Simulation summary

1. Eu1 Os3 Si3 (I4/mmm, No. 139): r2SCAN meta-GGA shear modulus μ 104 GPa, elastic modulus (E) 260 GPa
2. Gd2 In1 (P6_3/mmc, No. 194): r2SCAN meta-GGA shear modulus μ 26 GPa, elastic modulus (E) 67 GPa
3. ScNiGa2 (Cmcm): DFT (PBE) shear modulus μ 61 GPa, elastic modulus (E) 153 GPa
4. B2 Co3 Zr1 (P6/mmm, No. 191): DFT (PBE) shear modulus μ 135 GPa, elastic modulus (E) 343 GPa
5. As2 Na1 Rh2 (I4/mmm, No. 139): r2SCAN+rVV10 shear modulus μ 18 GPa, elastic modulus (E) 48 GPa
6. Ir1 O6 Ru1 Ti1 (P4_2nm, No. 102): r2SCAN meta-GGA shear modulus μ 100 GPa, elastic modulus (E) 266 GPa
7. Pr2Fe3B12 (Pmm2): DFT (PBE) shear modulus μ 133 GPa, elastic modulus (E) 327 GPa
8. LiTiF5 (P4/n): r2SCAN+rVV10 shear modulus μ 18.8 GPa, elastic modulus (E) 46.8 GPa
9. Li2PtO2 (Immm), no spin: r2SCAN meta-GGA shear modulus μ 48 GPa, elastic modulus (E) 124 GPa
10. Cd1 Pb1 Te4 Tl2 (I-42m, No. 121): r2SCAN+rVV10 shear modulus μ 14 GPa, elastic modulus (E) 36 GPa
11. Zr2PTe2 (R-3m): r2SCAN meta-GGA shear modulus μ 23 GPa, elastic modulus (E) 56 GPa
12. Al1 B1 Be4 N2 (R-3m, No. 166): DFT (PBE) shear modulus μ 141 GPa, elastic modulus (E) 334 GPa
13. Al1 Au1 Lu1 (P-62m, No. 189): r2SCAN meta-GGA shear modulus μ 49 GPa, elastic modulus (E) 128 GPa
14. Be3 Co2 Ni3 W4 (Amm2, No. 38): r2SCAN meta-GGA shear modulus μ 141 GPa, elastic modulus (E) 359 GPa
15. FeB-type YNi (Pnma): DFT (PBE) shear modulus μ 22 GPa, elastic modulus (E) 61 GPa
16. rocksalt gadolinium monoxide: r2SCAN meta-GGA shear modulus μ 84 GPa, elastic modulus (E) 212 GPa
17. NaGaH4 (C2221): r2SCAN meta-GGA shear modulus μ 6.5 GPa, elastic modulus (E) 17 GPa
18. B2 O5 Zn2 (C2/c, No. 15): r2SCAN meta-GGA shear modulus μ 19 GPa, elastic modulus (E) 53 GPa
19. Li1 Na1 S4 Ta2 (P-3m1, No. 164): r2SCAN meta-GGA shear modulus μ 61.5 GPa, elastic modulus (E) 150 GPa
20. NaMn23O48 (Cmmm): r2SCAN+U shear modulus μ 116 GPa, elastic modulus (E) 297 GPa
21. L12 Mg3Sn: DFT (PBE) shear modulus μ 23 GPa, elastic modulus (E) 59 GPa
22. α-aluminum oxide: r2SCAN meta-GGA shear modulus μ 164.9 GPa, elastic modulus (E) 407 GPa [experimental value: shear modulus = 163 GPa (ceramic, pore-free), Young's modulus = 370 GPa (sapphire, single crystal)]
23. ZnSb2O4 (P42/mbc), no spin: r2SCAN+U shear modulus μ 18.2 GPa, elastic modulus (E) 49.2 GPa
24. orthorhombic OsB2 (Pmmn): DFT (PBE) shear modulus μ 169 GPa, elastic modulus (E) 430 GPa [experimental value: Young's modulus = 410 GPa]
25. CeMgCoIn4 (P4/mmm): r2SCAN meta-GGA shear modulus μ 41.7 GPa, elastic modulus (E) 102 GPa